[HSE06 hybrid DFT] BeCd3Te4 (I-42m), +1.12% shear strain between [100] and [001]: average nearest-neighbor distance = 2.602 Å, smallest first-neighbour distance of cadmium = 2.823 Å, maximum distance from Cd to its first-shell neighbors = 2.860 Å
[DFT (PBEsol)] Pt₂Mo₂W (I4mm, tetragonal), on the lattice of WMo2Co2: electronic DOS in a window of about ±0.2 eV centered on the Fermi energy = 0.515 states/eV per atom
[HISS+SOC] Sn₃Ge₂Si₇ (P3m1, trigonal): calculated bandgap energy = 0.9 eV
[MVS] TCNE (P2₁/c, monoclinic), +1.6% biaxial strain in the (010) plane: electron effective mass m* = 1.47 mₑ
[r2SCAN meta-GGA] Mo₂PtSe₂Te₄ (P6̄m2, hexagonal): electronic DOS in a window of about ±0.2 eV centered on the Fermi energy = 0.356 states/eV per atom
[HSE06 hybrid DFT] Ga₂TlAg₃S₆ (I4̄, tetragonal): calculated direct gap Eg,dir = 1.436 eV
[BEEF-vdW] ZrNbMn2 (I41/amd), no spin: electronic DOS in a window of about ±0.4 eV centered on the Fermi energy = 0.886 states/eV per atom
[r2SCAN meta-GGA] Rh₈Mo (I4/mmm, tetragonal): volume = 14 Å3/atom